Computed values

* adsorbate-free Ru(0001), surface Ru atom (bonded to 9 Ru, and to Pt of the adsorbate; level with the adsorbate-free surface's top heavy atom; one of 3 alike) beside intact adsorbed Pt(MeCp)Me3, surface coverage 0.99 nm⁻²: r2SCAN ΔSCF on r2SCAN+rVV10 geometries (remark: its lab check passed, but had no case like this; partly dissociated, with a bond stretched by over 18%; at best metastable, as a reacted form is lower) E_B(Ru 3d5/2) (E_F = 0, calibrated to one experimental line) 279.69 eV, XPS chemical shift of Ru 3d5/2 from the substrate component -0.30 eV, initial-state term of ΔE_B(Ru 3d5/2) relative to the substrate line -0.24 eV, relaxation contribution to the Ru 3d5/2 chemical shift with respect to the substrate peak -0.06 eV